* In-Ga-Zn oxide (amorphous, 1:1:2 metal atomic ratio), O atom (of a hydroxyl; neighbours Zn at 1.90 Å (which has 4 O), Zn at 2.06 Å (4 O), In at 2.32 Å (6 O); H at 1.008 Å; 1.01 Å from the defect) at interstitial H (charge +1; as a hydroxyl; nearest metals Zn at 2.4 Å, Zn at 2.6 Å, Zn at 2.8 Å, Ga at 2.9 Å and In at 3.0 Å), smeared by 1 eV, energy axis anchored to the peak position measured for ZnO: r2SCAN with half a core hole (remark: such values missed their lab check; a learned potential made the glass; includes a lasting rearrangement of the glass) rising-edge energy at 0.25 Mb in the O K-edge absorption spectrum 533.85 eV, centre of gravity of the oxygen K-edge X-ray absorption spectrum over 528–548 eV 540.27 eV, energy of the 1st of 5 peaks in the oxygen K-edge X-ray absorption spectrum 535.3 eV, energy of the 2nd of 5 maxima in the oxygen K-edge X-ray absorption spectrum 538.0 eV, energy of the 3rd of 5 absorption maxima at the oxygen K edge 540.2 eV, O K-edge XAS peak position (4th of 5 peaks) 541.7 eV
* (100)-oriented Si0.5Ge0.5 in the 2×1 dimer reconstruction with one chemisorbed Cl at every dimer atom, Cl atom (bonded to Si of the surface; Cl-surface Si 2.06 Å) of reacted Cl2 (split into 2 × Cl (on Si)), adsorption density 0.82 nm⁻²: PBEsol ΔSCF on r2SCAN+rVV10 geometries (remark: one random arrangement of the alloy; other products may be lower) Cl 2p3/2 BE (vs. E_vac of the adsorbate-free surface, one-point calibration to experiment) 204.67 eV
* SiBrN(CH3)2 adsorbed on Si/Ti-terminated C54-TiSi2(131) (axes a < b < c): rev-vdW-DF2 (remark: a pose with a barely broken bond is lower; some starts fell apart, so it may be short-lived) shortest N–Ti bond length between adsorbate and surface 2.26 Å, d_min(Si_ads-Si_surf) 2.51 Å, shortest Si–Ti bond length between adsorbate and surface 2.57 Å, shortest Br–Ti bond length between adsorbate and surface 2.67 Å, longest intra-adsorbate C-N bond length 1.49 Å, N–Si bond length in the adsorbate 1.84 Å
* In-Ga-Zn oxide (amorphous, 2:3:1 metal atomic ratio), Ga atom (bonded to 5 O at 1.91 to 1.95 Å), quenched, defect-free, sample ID 5: DFT-r2SCAN (remark: such values missed their lab check; a learned potential made the glass) NQCC C_Q for Ga-71 11.2 MHz, asymmetry parameter of the nuclear quadrupole interaction 0.89
* the reaction Si3H8* + Br* → SiH3SiH2SiH2* + HBr* on Si-terminated Mo3Si(110) precovered with 7.4 Br per nm², 1.35 nm² cell: rev-vdW-DF2 (remark: this method missed its lab check on clean surfaces' barriers; the barrier may be too high, as the path starts above the reactants' lowest state; the layer rearranges into a higher form than its reference, and a lower one may exist) reverse barrier height, Eb,rev, from products at infinite separation on the surface 1.79 eV
* wurtzite ZnO alloyed with Cd at 25% of the cation sites, (0001) layer, +2% biaxial strain, one quasi-random Zn36Cd12O48 structure, lowest polarization-inversion path found with no constraint on the path, 48 formula units: DFT-PBEsol (remark: not checked against measurements) transition-state energy for polarization switching, relative to the initial polar state 45.0 meV per formula unit
* aqueous complex formation ([Co(H2O)6]^2+ + C8H4O4^2- = [Co(C8H4O4)(H2O)5] + H2O), ligand, in any protonation state: phthalate: r2SCAN-D4/SMD//B3LYP-D4 with 12 explicit outer waters (remark: the same calculation in ωB97M-V/SMD missed its lab check; the method's mean absolute error on like measurements is 2.9 log units) log K for binding at 25 °C 3.7
* solid Ti(C13H19)2 (C13H19 has SMILES C=C(C)[CH-]C1=CCC2CC1C2(C)C), molecular crystal, space group P212121, 8 formula units per primitive cell: rev-vdW-DF2 mass per unit volume 1.223 g/cm³, shortest lattice parameter 12.084 Å, middle lattice constant 14.943 Å, largest unit cell dimension 23.978 Å